compound & space group & case & method & formation energy calculated with the BEEF-vdW functional [eV per atom] & BEEF-vdW ensemble standard deviation of the formation energy [eV per atom] & spread of ΔE = E − E(competing-phase mixture) [meV per atom] & fraction of ensemble samples in which its formation from the competing phases is energetically favourable [%] \\
\hline
orthorhombic TcV$_{2}$Si & Ama2 & compare: mixture & BEEF-vdW & -0.590 & 0.125 & 2 & 100 \\